monoclinic MgGa2GeN4 [Pm, #6]
functional: PBEsol
lowest optical phonon frequency at Γ (imaginary shown as negative): 130.2 cm^-1
ε∞ (isotropic average): 5.650
orientationally averaged refractive index in the long-wavelength limit: 2.377

MoAgCu2 [Pmm2]
functional: PBEsol
lowest optical phonon frequency at Γ (imaginary shown as negative): 50.71 cm^-1

rhombohedral Sn5SSe2Te2 [R3m, #160]
functional: PET-OMat-S (machine-learned potential)
lowest optical phonon frequency at Γ (imaginary shown as negative): 13.64 cm^-1

rhombohedral In2Al3N5 [R3m, #160], +1% (0001) biaxial strain
functional: PBEsol
lowest optical phonon frequency at Γ (imaginary shown as negative): 61.99 cm^-1

tetragonal Be2SnSiP4 [I-4, #82]
functional: PBEsol
lowest optical phonon frequency at Γ (imaginary shown as negative): 127.5 cm^-1

TiAg2Sb [P4/mmm]
functional: PBEsol
lowest optical phonon frequency at Γ (imaginary shown as negative): 72.90 cm^-1
ρab (phonon-limited, 300 K): 17.17 micro-ohm cm
phonon-induced electrical resistivity in the c direction at 300 K: 51.99 micro-ohm cm
e-ph coupling constant: 0.234
300 K electron mean free path: 7.178 nm

rhombohedral BaSrNCl [R3m, #160]
functional: r2SCAN
lowest optical phonon frequency at Γ (imaginary shown as negative): 80.37 cm^-1
isotropic average of the lattice thermal conductivity tensor at 300 K: 2.326 W/mK
phonon thermal conductivity κph in the plane normal to c at 300 K: 2.811 W/mK
lattice thermal conductivity parallel to c (300 K): 1.356 W/mK
directionally averaged lattice thermal conductivity at 300 K without isotope scattering: 2.339 W/mK

Cu3Ti [Fm-3m]
functional: PBEsol
lowest optical phonon frequency at Γ (imaginary shown as negative): 158.9 cm^-1

Ge3Ga3Sb3SeS2 [P31m], -1% uniaxial strain along [11-20]
functional: HSE06+D3(BJ)
lowest optical phonon frequency at Γ (imaginary shown as negative): 55.05 cm^-1

SrLi2O2 [I41/amd]
functional: rigid-ion Morse (force field)
lowest optical phonon frequency at Γ (imaginary shown as negative): -134.8 cm^-1

MgLaZnIn2 [I4mm]
functional: PBEsol
lowest optical phonon frequency at Γ (imaginary shown as negative): 69.00 cm^-1
ρab (phonon-limited, 300 K): 16.43 micro-ohm cm
phonon-induced electrical resistivity in the c direction at 300 K: 56.37 micro-ohm cm
e-ph coupling constant: 0.266
300 K electron mean free path: 12.00 nm

trigonal AgLiCdO2 [P3m1, #156]
functional: PBEsol
lowest optical phonon frequency at Γ (imaginary shown as negative): 51.95 cm^-1